According to r2SCAN+rVV10, an S atom (in SH; bonded to H, and to Al of the surface; accepting an H bond from O) of reacted H2S (split into SH (on Al) and H (on O)) on hydroxyl-covered α-Al₂O₃(1-102) bearing 4.1 bridging and 4.1 terminal OH per nm² (coverage 0.82 × 10¹⁴ cm⁻²) (remark: other products may be lower) has a bond length S-H of 1.35 Å, a bond length S-Al (to the surface) of 2.35 Å, a hydrogen-bond length from H to its acceptor (accepted from O) of 2.12 Å and a height above the adsorbate-free surface's top heavy atom of 0.6 Å.